Calculated properties

formula & system & functional & remark & result \\
\hline
Mo((CH₃)₃CN)2(NH₃)* → Mo((CH₃)₃CN)2(NH₂)* + H* on Mo/N-terminated β-Mo₂N(001) & - & harmonic transition-state theory on r²SCAN+rVV10//rev-vdW-DF2 & the same calculation in rev-vdW-DF2 missed its lab check on barriers; the program warned about an electronic state & 200 °C forward rate constant, log10(k/s⁻¹) 3.3; 300 °C forward rate constant, log10(k/s⁻¹) 4.8; 400 °C forward rate constant, log10(k/s⁻¹) 5.8; log10 of the reverse rate constant in s⁻¹ at 300 °C, per site at unit coverages -2.8 \\
SiH₃N(C(CH₃)(NCH(CH₃)₂))(CH(CH₃)₂)* → iPr-amd* + SiH₃* on Ni/Si-terminated NiSi(010) (axes b < a < c) & iPr-amd: N,N'-diisopropylacetamidinate & harmonic transition-state theory on optB88-vdW//rev-vdW-DF2 & the same calculation in rev-vdW-DF2 missed its lab check on barriers; a lower, chelated state may have been missed; the surface itself rearranges; the barrier may be too low, as DFT didn't follow the whole path & 200 °C forward rate constant, log10(k/s⁻¹) 4.1; 300 °C forward rate constant, log10(k/s⁻¹) 5.9; 400 °C forward rate constant, log10(k/s⁻¹) 7.2 \\
reaction SiH₄* + Br* -> SiH₃* + HBr* on silicon-terminated Mo₃Si(110) precovered with 7.4 Br/nm² & slab area 1.35 × 10⁻¹⁴ cm² per cell & harmonic transition-state theory on RPBE//rev-vdW-DF2 & the barrier may be too high, as the path starts above the reactants' lowest state; the layer rearranges into a higher form than its reference, and a lower one may exist; only an estimate, as no saddle converged & log10(k_f/s⁻¹) at 200 °C, per site at unit coverages -32.4; log10(k_f/s⁻¹) at 300 °C, per site at unit coverages -24.9; log10(k_f/s⁻¹) at 400 °C, per site at unit coverages -19.6 \\
the reaction HfH(NH)* → HfH* + NH* on Hf/N-terminated HfN(100) & - & harmonic transition-state theory on rev-vdW-DF2 & this method missed its lab check on barriers & 200 °C forward rate constant, log10(k/s⁻¹) -12.6; 300 °C forward rate constant, log10(k/s⁻¹) -8.2; 400 °C forward rate constant, log10(k/s⁻¹) -5.1; log10 of the reverse rate constant in s⁻¹ at 300 °C, per site at unit coverages 11.3 \\
reaction (Cp)* → CHCHCHCHCH* on Al-terminated NiAl(100) & - & harmonic transition-state theory on r²SCAN+rVV10//rev-vdW-DF2 & the same calculation in rev-vdW-DF2 missed its lab check on barriers & 200 °C forward rate constant, log10(k/s⁻¹) -3.7; 300 °C forward rate constant, log10(k/s⁻¹) -0.7; 400 °C forward rate constant, log10(k/s⁻¹) 1.4; log10 of the reverse rate coefficient in s⁻¹ at 300 °C 0.0 \\
reaction Co(CO)₂* → Co(CO)* + CO* on Al/Co-terminated CoAl(110) precovered with 6.6 CO per nm² & slab area 0.91 × 10⁻¹⁴ cm² per cell & harmonic transition-state theory on rev-vdW-DF2 & this method missed its lab check on clean surfaces' barriers; the program warned about an electronic state; the layer rearranges into a higher form than its reference, and a lower one may exist & 200 °C forward rate constant, log10(k/s⁻¹) 4.1; 300 °C forward rate constant, log10(k/s⁻¹) 5.8; 400 °C forward rate constant, log10(k/s⁻¹) 6.9 \\
dissociation of adsorbed CH₃CH₂I into adsorbed CH₂CH₂I and H on CO-precovered Rh(111) (9.9 CO per nm²) & slab area 1.01 × 10⁻¹⁴ cm² per cell & harmonic transition-state theory on r²SCAN+rVV10//rev-vdW-DF2 & the same calculation in rev-vdW-DF2 missed its lab check on clean surfaces' barriers; the slab's lower magnetic state isn't used & 200 °C forward rate constant, log10(k/s⁻¹) -0.3; 300 °C forward rate constant, log10(k/s⁻¹) 1.9; 400 °C forward rate constant, log10(k/s⁻¹) 3.3; log10 of the reverse rate constant in s⁻¹ at 300 °C, per site at unit coverages 8.6; base-10 logarithm of the reaction probability per incident gas molecule at 300 °C, if not blocked by the layer -5.2 \\
reaction Ti(N(CH3)2)4* → Ti(N(CH3)2)3* + N(CH3)2* on Si/Ti-terminated C54-TiSi2(131) (axes a < b < c) & - & harmonic transition-state theory on RPBE//rev-vdW-DF2 & no saddle, as the path falls straight to the products; the reactant is unbound in this method, so this means little & 200 °C forward rate constant, log10(k/s⁻¹) 13.0; 300 °C forward rate constant, log10(k/s⁻¹) 13.1; 400 °C forward rate constant, log10(k/s⁻¹) 13.1 \\